{"formula": "BaMg2MnSe4", "sg": "No. 63", "xc": "r2SCAN+rVV10 shifted to the HSE06 gap", "refractive index at 589 nm for light polarized along a": 2.57, "n_b(589 nm)": 2.54, "refractive index n_c at 589 nm": 2.56}
{"formula": "Cl6InSrY", "sg": "No. 163", "xc": "r2SCAN+rVV10 shifted to the HSE06 gap", "RI at 589 nm (polarization ⊥ c)": 1.82, "refractive index n_c at 589 nm": 1.80}
{"formula": "AsCs2Sb", "sg": "No. 44", "xc": "r2SCAN+rVV10 shifted to the HSE06 gap", "refractive index at 589 nm for light polarized along a": 2.92, "n_b(589 nm)": 2.52, "refractive index n_c at 589 nm": 2.97}
{"formula": "Ba2AtBr3", "sg": "P-4m2", "xc": "r2SCAN shifted to the HSE06 gap with spin–orbit coupling", "RI at 589 nm (polarization ⊥ c)": 1.92, "refractive index n_c at 589 nm": 1.93}
{"formula": "KMgRhCl6", "sg": "P312", "xc": "r2SCAN+rVV10 shifted to the HSE06 gap", "RI at 589 nm (polarization ⊥ c)": 1.88, "refractive index n_c at 589 nm": 1.83}
{"formula": "Na5FeF8", "sg": "Cmmm", "xc": "r2SCAN+U shifted to the HSE06 gap", "refractive index at 589 nm for light polarized along a": 1.36, "n_b(589 nm)": 1.35, "refractive index n_c at 589 nm": 1.37}
{"formula": "FeSi2O6", "sg": "C2/c", "xc": "r2SCAN+U+rVV10 shifted to the HSE06 gap", "n_b(589 nm)": 1.94, "589 nm refractive index for polarization 14° off the c-axis": 1.94, "refractive index at 589 nm for light polarized at 19° to a": 2.14}
{"formula": "Bi2FeO6Ti", "sg": "No. 15", "xc": "r2SCAN+U shifted to the HSE06 gap", "refractive index at 589 nm for light polarized at 3° to a": 2.60, "n_b(589 nm)": 2.69, "n (λ = 589 nm, E nearly ⊥ ab)": 2.70}
{"formula": "C28H18N6", "sg": "P-1", "xc": "r2SCAN+rVV10 shifted to the HSE06 gap", "589 nm refractive index for polarization 53° off the c-axis": 1.01, "refractive index at 589 nm for light polarized at 16° to a": 1.11, "index of refraction at 589 nm along a principal axis tilted 42° from b": 2.13}
{"formula": "AsF7Sr", "sg": "No. 2", "xc": "r2SCAN shifted to the HSE06 gap", "index of refraction at 589 nm along a principal axis tilted 37° from b": 1.43, "refractive index at 589 nm for light polarized at 22° to a": 1.44, "589 nm refractive index for polarization 54° off the c-axis": 1.45}
{"formula": "CsCdScSe3", "sg": "P21/m", "xc": "r2SCAN+rVV10 shifted to the HSE06 gap", "refractive index at 589 nm for light polarized at 29° to a": 2.39, "n_b(589 nm)": 2.59, "589 nm refractive index for polarization 51° off the c-axis": 2.68}
{"formula": "CuF6HgRb2", "sg": "No. 139", "xc": "r2SCAN shifted to the HSE06 gap", "RI at 589 nm (polarization ⊥ c)": 1.62, "refractive index n_c at 589 nm": 1.70}